We ran PBEsol on r2SCAN+rVV10 geometries on a free-standing (100) film of 6 cation layers cut from body-centred tetragonal (P42/mnm) GaN (indexed on a 5.5 × 5.5 × 3.2 Å cell, 2×1 cell, with 2 H2O taken up on each face per 35 Å² cell) (remark: not checked against measurements; sensitive to the arrangement of H) and found that its unsigned vacuum potential jump ΔV_vac between opposite faces is 0.01 eV. We ran RPBE on rescaled r2SCAN geometries on H at a vacancy trap on the Ta sublattice of hexagonal B2Ta (P6/mmm) (H in 1-fold B coordination) (remark: not checked against measurements; the real crystal is probably full of vacancies, unlike this ideal one) and found that its ZPE-uncorrected E_bind(H_i–vacancy) with attraction taken as positive is 1.07 eV and its H–vacancy binding energy (relative to interstitial H, positive for attraction, with r2SCAN ZPE correction) is 1.09 eV.